{"formula": "Ta2VSi6", "sg": "C222", "xc": "PET-MAD-S 1.6 (machine-learned potential)", "lowest ω_opt(Γ) (< 0 if imaginary) [cm⁻¹]": 128.7}